Task: estimate the DFT (r2SCAN) result for ZnAuAg (space group P-6m2, no. 187).
Answer: imaginary dielectric function ε2 (interband only) at 0.5 eV 7.2, imaginary dielectric function ε2 (interband only) at 0.75 eV 42, imaginary dielectric function ε2 (interband only) at 1 eV 19, imaginary dielectric function ε2 (interband only) at 1.25 eV 9.0, imaginary dielectric function ε2 (interband only) at 1.5 eV 11 and imaginary dielectric function ε2 (interband only) at 2 eV 12

Q: What does DFT (r2SCAN) give for CoMnScC2 (space group I-4m2, no. 119)?
A: The imaginary dielectric function ε2 (interband only) at 3 eV is 10 and the imaginary dielectric function ε2 (interband only) at 5 eV is 13.

Q: What does DFT (r2SCAN) give for Zn2Co3Y (space group P6/mmm, no. 191)?
A: The imaginary dielectric function ε2 (interband only) at 0.5 eV is 45, the imaginary dielectric function ε2 (interband only) at 0.75 eV is 48, the imaginary dielectric function ε2 (interband only) at 1 eV is 45, the imaginary dielectric function ε2 (interband only) at 1.25 eV is 28, the imaginary dielectric function ε2 (interband only) at 1.5 eV is 22 and the imaginary dielectric function ε2 (interband only) at 2 eV is 18.

Task: estimate the DFT (r2SCAN) result for AuCu6Pt5 (space group Cmmm, no. 65).
Answer: imaginary dielectric function ε2 (interband only) at 3 eV 12 and imaginary dielectric function ε2 (interband only) at 5 eV 5.2

Q: What does DFT (r2SCAN) give for In5PdLa (space group P4/mmm, no. 123)?
A: The imaginary dielectric function ε2 (interband only) at 3 eV is 9.9 and the imaginary dielectric function ε2 (interband only) at 5 eV is 6.1.

Q: What does DFT (r2SCAN) give for ThAs2 (space group Pnma, no. 62)?
A: The imaginary dielectric function ε2 (interband only) at 0.5 eV is 9.2, the imaginary dielectric function ε2 (interband only) at 0.75 eV is 10, the imaginary dielectric function ε2 (interband only) at 1 eV is 13, the imaginary dielectric function ε2 (interband only) at 1.25 eV is 16, the imaginary dielectric function ε2 (interband only) at 1.5 eV is 18 and the imaginary dielectric function ε2 (interband only) at 2 eV is 20.

Q: What does DFT (r2SCAN) give for NiFeMn2 (space group P4mm, no. 99)?
A: The imaginary dielectric function ε2 (interband only) at 3 eV is 14 and the imaginary dielectric function ε2 (interband only) at 5 eV is 6.4.

Q: What does DFT (r2SCAN) give for Zn6Pt5 (space group Immm, no. 71)?
A: The imaginary dielectric function ε2 (interband only) at 0.5 eV is 54, the imaginary dielectric function ε2 (interband only) at 0.75 eV is 40, the imaginary dielectric function ε2 (interband only) at 1 eV is 41, the imaginary dielectric function ε2 (interband only) at 1.25 eV is 30, the imaginary dielectric function ε2 (interband only) at 1.5 eV is 25 and the imaginary dielectric function ε2 (interband only) at 2 eV is 15.

Q: What does DFT (r2SCAN) give for GaPtRuHf (space group I-4m2, no. 119)?
A: The imaginary dielectric function ε2 (interband only) at 3 eV is 18 and the imaginary dielectric function ε2 (interband only) at 5 eV is 13.

Task: estimate the DFT (r2SCAN) result for Ca2Ni4GeSi3 (space group P-4m2).
Answer: imaginary dielectric function ε2 (interband only) at 0.5 eV 79, imaginary dielectric function ε2 (interband only) at 0.75 eV 54, imaginary dielectric function ε2 (interband only) at 1 eV 38, imaginary dielectric function ε2 (interband only) at 1.25 eV 21, imaginary dielectric function ε2 (interband only) at 1.5 eV 16 and imaginary dielectric function ε2 (interband only) at 2 eV 9.6

Task: estimate the DFT (r2SCAN) result for ordered Zr0.5Ti0.5Co (space group Cmcm, no. 63).
Answer: imaginary dielectric function ε2 (interband only) at 3 eV 21 and imaginary dielectric function ε2 (interband only) at 5 eV 10

Task: estimate the DFT (r2SCAN) result for RuZn2Al (space group Immm).
Answer: imaginary dielectric function ε2 (interband only) at 3 eV 11 and imaginary dielectric function ε2 (interband only) at 5 eV 14

Task: estimate the DFT (r2SCAN) result for BiPtPd (space group C2/m, no. 12).
Answer: imaginary dielectric function ε2 (interband only) at 3 eV 10 and imaginary dielectric function ε2 (interband only) at 5 eV 6.8

Task: estimate the DFT (r2SCAN) result for Sn3RhNi2La3 (space group P-62m, no. 189).
Answer: imaginary dielectric function ε2 (interband only) at 3 eV 15 and imaginary dielectric function ε2 (interband only) at 5 eV 9.1

Q: What does DFT (r2SCAN) give for In2Ti3ZrN2 (space group P3m1, no. 156)?
A: The imaginary dielectric function ε2 (interband only) at 3 eV is 12 and the imaginary dielectric function ε2 (interband only) at 5 eV is 11.

Task: estimate the DFT (r2SCAN) result for VMoB2 (space group Amm2).
Answer: imaginary dielectric function ε2 (interband only) at 3 eV 14 and imaginary dielectric function ε2 (interband only) at 5 eV 15

Task: estimate the DFT (r2SCAN) result for FePd3Pt4 (space group I4/mmm).
Answer: imaginary dielectric function ε2 (interband only) at 0.5 eV 118, imaginary dielectric function ε2 (interband only) at 0.75 eV 86, imaginary dielectric function ε2 (interband only) at 1 eV 74, imaginary dielectric function ε2 (interband only) at 1.25 eV 52, imaginary dielectric function ε2 (interband only) at 1.5 eV 38 and imaginary dielectric function ε2 (interband only) at 2 eV 24

Q: What does DFT (r2SCAN) give for Zn2NiZr (space group F-43m, no. 216)?
A: The imaginary dielectric function ε2 (interband only) at 0.5 eV is 7.9, the imaginary dielectric function ε2 (interband only) at 0.75 eV is 37, the imaginary dielectric function ε2 (interband only) at 1 eV is 50, the imaginary dielectric function ε2 (interband only) at 1.25 eV is 36, the imaginary dielectric function ε2 (interband only) at 1.5 eV is 29 and the imaginary dielectric function ε2 (interband only) at 2 eV is 15.

Task: estimate the DFT (r2SCAN) result for SnZnNb6 (space group Cmmm, no. 65).
Answer: imaginary dielectric function ε2 (interband only) at 3 eV 21 and imaginary dielectric function ε2 (interband only) at 5 eV 10

Task: estimate the DFT (r2SCAN) result for Au2CuCa2 (space group Immm, no. 71).
Answer: imaginary dielectric function ε2 (interband only) at 0.5 eV 70, imaginary dielectric function ε2 (interband only) at 0.75 eV 44, imaginary dielectric function ε2 (interband only) at 1 eV 28, imaginary dielectric function ε2 (interband only) at 1.25 eV 21, imaginary dielectric function ε2 (interband only) at 1.5 eV 15 and imaginary dielectric function ε2 (interband only) at 2 eV 5.7

Task: estimate the DFT (r2SCAN) result for Sr2PtSn6 (space group P-3m1).
Answer: imaginary dielectric function ε2 (interband only) at 0.5 eV 54, imaginary dielectric function ε2 (interband only) at 0.75 eV 48, imaginary dielectric function ε2 (interband only) at 1 eV 40, imaginary dielectric function ε2 (interband only) at 1.25 eV 33, imaginary dielectric function ε2 (interband only) at 1.5 eV 28 and imaginary dielectric function ε2 (interband only) at 2 eV 20

Task: estimate the DFT (r2SCAN) result for InRh5Sc4 (space group P4/mmm, no. 123).
Answer: imaginary dielectric function ε2 (interband only) at 0.5 eV 132, imaginary dielectric function ε2 (interband only) at 0.75 eV 70, imaginary dielectric function ε2 (interband only) at 1 eV 39, imaginary dielectric function ε2 (interband only) at 1.25 eV 25, imaginary dielectric function ε2 (interband only) at 1.5 eV 20 and imaginary dielectric function ε2 (interband only) at 2 eV 12

Q: What does DFT (r2SCAN) give for Nb3In (space group Cmcm)?
A: The imaginary dielectric function ε2 (interband only) at 0.5 eV is 70, the imaginary dielectric function ε2 (interband only) at 0.75 eV is 56, the imaginary dielectric function ε2 (interband only) at 1 eV is 47, the imaginary dielectric function ε2 (interband only) at 1.25 eV is 40, the imaginary dielectric function ε2 (interband only) at 1.5 eV is 38 and the imaginary dielectric function ε2 (interband only) at 2 eV is 25.

Task: estimate the DFT (r2SCAN) result for Cd2HgMg6 (space group P-62m, no. 189).
Answer: imaginary dielectric function ε2 (interband only) at 0.5 eV 126, imaginary dielectric function ε2 (interband only) at 0.75 eV 66, imaginary dielectric function ε2 (interband only) at 1 eV 64, imaginary dielectric function ε2 (interband only) at 1.25 eV 67, imaginary dielectric function ε2 (interband only) at 1.5 eV 54 and imaginary dielectric function ε2 (interband only) at 2 eV 20